DFT results

Co$_2$Cu$_2$Si (cobalt copper silicide) [Ccc2] was studied in DFT (PBE), where its heat of formation equals 0.04 eV/atom.